| crystal | space group | method | remark | result | measured |
|---|---|---|---|---|---|
| Mn2WF7 | C2/m, No. 12 | r2SCAN+U | - | largest atomic moment 4.13 μB; magnetisation 0.00 T; lead of parallel spins over the best other order -9 meV per magnetic atom | - |
| CsFeF3 | C2/m, No. 12 | r2SCAN+rVV10 | - | largest atomic moment 3.44 μB; magnetisation 0.29 T; lead of parallel spins over the best other order -22 meV per magnetic atom | CsFeF3 (6H, P63/mmc): saturation moment per atom = 0.28 μB |
| Gd2Mo2C3 | C2/m, No. 12 | r2SCAN | - | largest atomic moment 6.96 μB; magnetisation 0.00 T; size of the spin polarisation at Fermi level 0.0 %; lead of parallel spins over the best other order -4 meV per magnetic atom | - |
| CuCd(OH)4 | P21, No. 4 | r2SCAN+rVV10 | - | largest atomic moment 0.70 μB; magnetisation 0.00 T; lead of parallel spins over the best other order -5 meV per magnetic atom | - |
| Sr3MnN3 | P63/m, No. 176 | r2SCAN | - | largest atomic moment 1.27 μB; size of the spin polarisation at Fermi level 0.0 % | - |
| Li10Co2O7 | I-4m2, No. 119 | r2SCAN | - | largest atomic moment 2.32 μB; magnetisation 0.00 T; lead of parallel spins over the best other order -92 meV per magnetic atom | - |
| CrV2F6 | P21/c, No. 14 | r2SCAN+U+rVV10 | - | largest atomic moment 3.16 μB; magnetisation 0.00 T; lead of parallel spins over the best other order -1 meV per magnetic atom | - |
| Ca2MnCl6 | C2/m, No. 12 | r2SCAN+U | the magnetic order is undecided | largest atomic moment 4.50 μB; magnetisation 0.18 T; lead of parallel spins over the best other order 0.0 meV per magnetic atom | - |